{"formula": "Fe1 V3", "sg": "No. 223", "xc": "r2SCAN+rVV10", "volume [Å³ per atom]": 12.2}
{"formula": "Cs1 Rb1 Se4 Y2", "sg": "No. 187", "xc": "r2SCANh", "volume [Å³ per atom]": 31.5}